First-principles data

DFT-r2SCAN predicts that Ag2 In3 Pd1 Y3 (space group P-62m) has an unscreened intraband plasma energy of 3.73 eV, a lowest principal unscreened plasma frequency of 2.76 eV, an energy of the lowest-lying plasmon of 12.46 eV, a total solar absorptance of an opaque surface of 45 %, a luminous transmittance of a 10 nm thick film of 27 % and a spectral width of the hyperbolic regime of 0.00 eV. DFT-r2SCAN predicts that Hf3Ir2Zn (space group P4/mmm) has an unscreened intraband plasma energy of 4.90 eV, a lowest principal unscreened plasma frequency of 3.14 eV, an energy of the lowest-lying plasmon of 16.22 eV, a quasi-static Q_LSPR (−ε1/ε2) at 633 nm of 0.19, a total solar absorptance of an opaque surface of 41 % and a luminous transmittance of a 10 nm thick film of 26 %. DFT-r2SCAN predicts that C1 O1 Ti3 (space group C2/c) has an unscreened intraband plasma energy of 2.14 eV, a lowest principal unscreened plasma frequency of 1.82 eV, an energy of the lowest-lying plasmon of 16.10 eV, a quasi-static Q_LSPR (−ε1/ε2) at 633 nm of 0.13, a total solar absorptance of an opaque surface of 42 % and a luminous transmittance of a 10 nm thick film of 25 %. DFT-r2SCAN gives ScRhP (space group P21/m) an unscreened intraband plasma energy of 2.78 eV, a lowest principal unscreened plasma frequency of 1.53 eV, an energy of the lowest-lying plasmon of 19.64 eV, a total solar absorptance of an opaque surface of 51 %, a luminous transmittance of a 10 nm thick film of 23 % and a spectral width of the hyperbolic regime of 0.00 eV. DFT-r2SCAN gives Pd7Zn3 (space group C2/m) an unscreened intraband plasma energy of 4.04 eV, a lowest principal unscreened plasma frequency of 3.47 eV, a quasi-static Q_LSPR (−ε1/ε2) at 633 nm of 0.39, a total solar absorptance of an opaque surface of 36 %, a luminous transmittance of a 10 nm thick film of 23 % and a spectral width of the hyperbolic regime of 0.00 eV. DFT-r2SCAN gives Au1 Ge2 Ir1 La1 (space group P4/nmm) an unscreened intraband plasma energy of 4.71 eV, a lowest principal unscreened plasma frequency of 3.47 eV, an energy of the lowest-lying plasmon of 15.11 eV, a quasi-static Q_LSPR (−ε1/ε2) at 633 nm of 0.19, a total solar absorptance of an opaque surface of 43 % and a luminous transmittance of a 10 nm thick film of 37 %. DFT-r2SCAN gives Hf1 La2 Pt2 Sc1 (space group Ibam) an unscreened intraband plasma energy of 3.64 eV, a lowest principal unscreened plasma frequency of 3.24 eV, an energy of the lowest-lying plasmon of 12.16 eV, a quasi-static Q_LSPR (−ε1/ε2) at 633 nm of 0.05, a total solar absorptance of an opaque surface of 46 % and a luminous transmittance of a 10 nm thick film of 26 %. DFT-r2SCAN predicts that Ga3Al5 (space group Cmmm) has an unscreened intraband plasma energy of 11.91 eV, a lowest principal unscreened plasma frequency of 11.81 eV, an energy of the lowest-lying plasmon of 14.94 eV, a quasi-static Q_LSPR (−ε1/ε2) at 633 nm of 2.6, a total solar absorptance of an opaque surface of 8 % and a luminous transmittance of a 10 nm thick film of 7 %. DFT-r2SCAN gives Au1 Ba2 Pd4 Sb3 (space group P-4m2) an unscreened intraband plasma energy of 4.01 eV, a lowest principal unscreened plasma frequency of 2.97 eV, an energy of the lowest-lying plasmon of 11.74 eV, a quasi-static Q_LSPR (−ε1/ε2) at 633 nm of 0.24, a total solar absorptance of an opaque surface of 47 % and a luminous transmittance of a 10 nm thick film of 45 %. DFT-r2SCAN predicts that B4 Nb2 V1 (space group Immm) has an unscreened intraband plasma energy of 5.18 eV, a lowest principal unscreened plasma frequency of 4.90 eV, an energy of the lowest-lying plasmon of 23.22 eV, a total solar absorptance of an opaque surface of 42 %, a luminous transmittance of a 10 nm thick film of 22 % and a spectral width of the hyperbolic regime of 0.00 eV. DFT-r2SCAN predicts that Ga1 N1 Nb3 (space group Cmcm) has an unscreened intraband plasma energy of 3.75 eV, a lowest principal unscreened plasma frequency of 3.11 eV, an energy of the lowest-lying plasmon of 20.04 eV, a total solar absorptance of an opaque surface of 42 %, a luminous transmittance of a 10 nm thick film of 18 % and a spectral width of the hyperbolic regime of 0.00 eV. DFT-r2SCAN predicts that Al1 Ga1 Sc1 (space group P-6m2) has an unscreened intraband plasma energy of 4.70 eV, a lowest principal unscreened plasma frequency of 3.93 eV, an energy of the lowest-lying plasmon of 15.07 eV, a total solar absorptance of an opaque surface of 44 %, a luminous transmittance of a 10 nm thick film of 24 % and a spectral width of the hyperbolic regime of 0.00 eV. DFT-r2SCAN predicts that Mn3 Nb1 V2 (space group P4/mmm) has an unscreened intraband plasma energy of 2.58 eV, a lowest principal unscreened plasma frequency of 0.96 eV, an energy of the lowest-lying plasmon of 15.61 eV, a total solar absorptance of an opaque surface of 41 %, a luminous transmittance of a 10 nm thick film of 17 % and a spectral width of the hyperbolic regime of 0.00 eV. DFT-r2SCAN gives Au1 Cd3 (space group P63cm) an unscreened intraband plasma energy of 6.23 eV, a lowest principal unscreened plasma frequency of 5.47 eV, an energy of the lowest-lying plasmon of 8.35 eV, a quasi-static Q_LSPR (−ε1/ε2) at 633 nm of 0.55, a total solar absorptance of an opaque surface of 26 % and a luminous transmittance of a 10 nm thick film of 12 %. r2SCAN+rVV10 predicts that Pd1 Pt1 Te4 (space group P2/m) has an unscreened intraband plasma energy of 4.43 eV, a lowest principal unscreened plasma frequency of 4.12 eV, an energy of the lowest-lying plasmon of 18.68 eV, a quasi-static Q_LSPR (−ε1/ε2) at 633 nm of 0.56, a total solar absorptance of an opaque surface of 31 % and a luminous transmittance of a 10 nm thick film of 18 %. r2SCAN+rVV10 gives Ge1 Se1 Y2 (space group I41/amd) an unscreened intraband plasma energy of 1.84 eV, an energy of the lowest-lying plasmon of 15.90 eV, a total solar absorptance of an opaque surface of 60 %, a luminous transmittance of a 10 nm thick film of 42 %, a spectral width of the hyperbolic regime of 0.00 eV and an avg. Im ε_inter for λ from 800 to 2500 nm of 15. DFT-r2SCAN gives Ca2 Y1 Zn6 (space group P6/mmm) an unscreened intraband plasma energy of 5.21 eV, a lowest principal unscreened plasma frequency of 4.72 eV, an energy of the lowest-lying plasmon of 12.18 eV, a quasi-static Q_LSPR (−ε1/ε2) at 633 nm of 1.6, a total solar absorptance of an opaque surface of 26 % and a luminous transmittance of a 10 nm thick film of 45 %. DFT-r2SCAN gives Ag1 Co1 In1 La2 (space group P4/mmm) an unscreened intraband plasma energy of 3.50 eV, a lowest principal unscreened plasma frequency of 2.88 eV, an energy of the lowest-lying plasmon of 11.00 eV, a quasi-static Q_LSPR (−ε1/ε2) at 633 nm of 0.33, a total solar absorptance of an opaque surface of 41 % and a luminous transmittance of a 10 nm thick film of 36 %. DFT-r2SCAN gives Ga4 Mg2 Zn3 (space group Fmmm) an unscreened intraband plasma energy of 7.88 eV, a lowest principal unscreened plasma frequency of 6.86 eV, an energy of the lowest-lying plasmon of 13.15 eV, a quasi-static Q_LSPR (−ε1/ε2) at 633 nm of 1.6, a total solar absorptance of an opaque surface of 14 % and a luminous transmittance of a 10 nm thick film of 10 %. DFT-r2SCAN gives Au1 Ni1 Zn4 (space group C2/m) an unscreened intraband plasma energy of 7.46 eV, a lowest principal unscreened plasma frequency of 6.96 eV, an energy of the lowest-lying plasmon of 12.30 eV, a quasi-static Q_LSPR (−ε1/ε2) at 633 nm of 0.24, a total solar absorptance of an opaque surface of 29 % and a luminous transmittance of a 10 nm thick film of 22 %. DFT-r2SCAN gives Cu1 Rh5 Zn6 (space group Immm) an unscreened intraband plasma energy of 5.23 eV, a lowest principal unscreened plasma frequency of 4.82 eV, an energy of the lowest-lying plasmon of 13.61 eV, a quasi-static Q_LSPR (−ε1/ε2) at 633 nm of 0.17, a total solar absorptance of an opaque surface of 39 % and a luminous transmittance of a 10 nm thick film of 25 %. DFT-r2SCAN predicts that SrCuAu4In2 (space group R-3m) has an unscreened intraband plasma energy of 5.78 eV, a lowest principal unscreened plasma frequency of 3.06 eV, an energy of the lowest-lying plasmon of 11.22 eV, a quasi-static Q_LSPR (−ε1/ε2) at 633 nm of 0.55, a total solar absorptance of an opaque surface of 30 % and a luminous transmittance of a 10 nm thick film of 25 %. r2SCAN+rVV10 predicts that In1 Sb3 (space group Cmcm) has an unscreened intraband plasma energy of 5.29 eV, a lowest principal unscreened plasma frequency of 3.89 eV, an energy of the lowest-lying plasmon of 14.38 eV, a quasi-static Q_LSPR (−ε1/ε2) at 633 nm of 0.49, a total solar absorptance of an opaque surface of 29 % and a luminous transmittance of a 10 nm thick film of 12 %. DFT-r2SCAN gives Bi1 Ir4 S8 (space group C2/m) an unscreened intraband plasma energy of 1.74 eV, a lowest principal unscreened plasma frequency of 0.16 eV, an energy of the lowest-lying plasmon of 22.33 eV, an interband transition threshold of 0.68 eV, a total solar absorptance of an opaque surface of 58 % and a luminous transmittance of a 10 nm thick film of 26 %.